Simulation summary

PET-OMat-S (machine-learned potential) predicts that Sn$_{5}$SiGe$_{6}$ (space group P31m) (-1% biaxial strain in the (0001) plane) has a strain energy per atom of 2.214 meV atom⁻¹ and a direction-averaged in-plane stress σ$_{ip}$ (positive for tension) of -1.263 GPa. RPBE gives Y$_{3}$Sc$_{2}$InN$_{6}$ (space group P3m1) a calculated lowest direct band-gap energy E$_{dir}$ of 1.110 eV. PBE gives ordered CdS$_{0.5}$Se$_{0.5}$ (space group R-3m) a V/N of 22 A^3/atom. GLLB-SC gives ordered W$_{0.5}$Mo$_{0.5}$SSe (space group Pm) (-3% biaxial strain in the (001) plane) a directional harmonic mean hole mass ⟨1/m$_{h}$*⟩⁻¹ of 0.961 m₀.